DFT results

HfNb3CN2 [Imm2, no. 44], (010) surface plane, thickness t = 11.1 Å by r2SCAN -> surface energy γ 1.75 J m⁻²